First-principles data

MACE-MPA-0 (machine-learned potential) run on trigonal ZrW₂Mo₃N₆ (zirconium tungsten molybdenum nitride) [P312] finished: formation energy = -0.45 eV per atom
HSE03 run on monoclinic Y₆BS₅ [C2/m], neutral vacancy on the sulfur sublattice (site 1 of 3), cell size N_atoms = 36 finished: DOS within ~0.4 eV of E_F = 0.297 states/eV per atom
DFT (PBEsol) run on Be3CdZn3S7 [R3m], neutral Be vacancy (site 1 of 3), 42-atom cell, from the pure elements finished: formation energy E_f = 4.26 eV
DFT (r2SCAN) run on ZrMnRh2 [P4/mmm], neutral B interstitial, 32-atom cell (remark: not the ground state) finished: DOS within ~0.4 eV of E_F = 0.308 states/eV per atom, electron spin polarization in an energy window around E_F = -47.62 %, total spin moment per cell = 35.93 Bohr magnetons, maximum spin magnetic moment on a single atom = 4.153 Bohr magnetons